HSE06 ΔSCF on r2SCAN geometries run on amorphous multicomponent oxide with In, Ga and Zn cations in a mole ratio of 4:1:1, metal atom (of those within 4 Å) whose 1s level changes most at interstitial H (charge +1) (remark: not checked against measurements; a learned potential made the glass; without the cell's charged background, about 0.2 eV higher per unit of positive charge; some sites aren't minima in HSE06; some sites include a lasting rearrangement of the glass) finished: core-level In 3d binding-energy shift (relative to its element's mean in the defect-free film, mean over the 10 sites where it's bonded to 5 O) = 0.30 eV, core-level In 3d binding-energy shift (relative to its element's mean in the defect-free film, mean over the 12 sites where it's bonded to 6 O) = 0.17 eV
r2SCAN ΔSCF run on amorphous multicomponent oxide with In, Ga and Zn cations in a mole ratio of 2:1:3, In atom (neighbours O at 2.07, 2.14, 2.19 and 2.24 Å; H at 1.89 Å; nearest metal Zn at 2.99 Å; 1.89 Å from the defect) at an O vacancy holding two H (charge +2; as one H on metal and a hydroxyl; the missing O was bonded to 4 In; nearest metals In at 2.2 Å, In at 2.2 Å, In at 2.5 Å, Zn at 3.0 Å and In at 3.1 Å) (remark: not checked against measurements; a learned potential made the glass; includes a lasting rearrangement of the glass; without the cell's charged background, about 0.2 eV higher per unit of positive charge) finished: core-level In 3d binding-energy shift (relative to its element's mean in the defect-free film) = 0.13 eV
HSE06 ΔSCF on r2SCAN geometries run on CuAu-I ordered In₀.₅Ga₀.₅As in P-4m2, Te incorporated on the As sublattice (Te_As), In and Ga in alternate (001) planes (the real alloy is mostly random), charge +1, atom: In with 3 As at 2.60 to 2.61 Å and 1 Te at 2.85 Å, 2.9 Å from the defect (remark: such values missed their lab check, which had only other elements; one k-point can split like atoms by about 0.3 eV) finished: core-level In 3d binding-energy shift (relative to the perfect crystal) = 0.44 eV
r2SCAN ΔSCF run on amorphous multicomponent oxide with In, Ga and Zn cations in a mole ratio of 1:1:4, metal atom (of those within 4 Å) whose 1s level changes most at interstitial H (charge +1) (remark: not checked against measurements; a learned potential made the glass; without the cell's charged background, about 0.2 eV higher per unit of positive charge; most sites include a lasting rearrangement of the glass) finished: core-level In 3d binding-energy shift (relative to its element's mean in the defect-free film, mean over 5 sites where that is In) = 0.39 eV, core-level In 3d binding-energy shift (relative to its element's mean in the defect-free film, lowest of 5 sites where that is In) = 0.11 eV, core-level In 3d binding-energy shift (relative to its element's mean in the defect-free film, highest of 5 sites where that is In) = 0.72 eV
HSE06 ΔSCF on r2SCAN geometries run on amorphous In2O3, In atom (with a share of the trapped electrons; neighbours O at 2.12, 2.19, 2.26, 2.36 and 2.52 Å; nearest metal In at 3.26 Å; 2.86 Å from the defect) at interstitial H (charge -1; as a hydroxyl; nearest metals In at 2.5 Å, In at 2.7 Å, In at 2.9 Å, In at 2.9 Å and In at 3.1 Å) (remark: not checked against measurements; a learned potential made the glass; the structure isn't a minimum in HSE06; it may ionize in a larger cell; metals trap two of the electrons, and in HSE06 such forms are almost never as stable as charge +1; without the cell's charged background, about 0.2 eV higher per unit of positive charge) finished: core-level In 3d binding-energy shift (relative to its element's mean in the defect-free film) = -0.93 eV
HSE06 ΔSCF on r2SCAN geometries run on amorphous multicomponent oxide with In, Ga and Zn cations in a mole ratio of 1:3:6, metal with a share of the trapped electrons at an O vacancy holding one H (charge -1; with two electrons trapped on metals) (remark: not checked against measurements; a learned potential made the glass; without the cell's charged background, about 0.2 eV higher per unit of positive charge; most sites may ionize in a larger cell; some sites aren't minima in HSE06; some sites include a lasting rearrangement of the glass; most sites are probably less stable than at charge +1) finished: core-level In 3d binding-energy shift (relative to its element's mean in the defect-free film, mean over 8 sites where that is In) = -0.74 eV, core-level In 3d binding-energy shift (relative to its element's mean in the defect-free film, lowest of 8 sites where that is In) = -1.17 eV, core-level In 3d binding-energy shift (relative to its element's mean in the defect-free film, highest of 8 sites where that is In) = -0.22 eV
LAK ΔSCF on r2SCAN geometries run on low-density amorphous InGaZnO₄ (5.24 g/cm³), In atom (neighbours O at 2.09, 2.10, 2.11, 2.24 and 2.42 Å; nearest metal Ga at 3.05 Å; 3.4 Å from the defect) at interstitial H (charge +1; as a hydroxyl; nearest metals Zn at 2.4 Å, Zn at 2.4 Å, Zn at 2.7 Å, In at 2.8 Å and Ga at 2.9 Å) (remark: not checked against measurements; a learned potential made the glass; includes a lasting rearrangement of the glass; without the cell's charged background, about 0.2 eV higher per unit of positive charge) finished: core-level In 3d binding-energy shift (relative to its element's mean in the defect-free film) = 0.32 eV
r2SCAN ΔSCF run on amorphous multicomponent oxide with In, Ga and Zn cations in a mole ratio of 3:1:1, In atom (neighbours O at 2.06, 2.12, 2.12, 2.14 and 2.18 Å; nearest metal Zn at 3.02 Å), defect-free, quenched sample 6 (remark: not checked against measurements; a learned potential made the glass) finished: core-level In 3d binding-energy shift (relative to its element's mean in the defect-free film) = -0.06 eV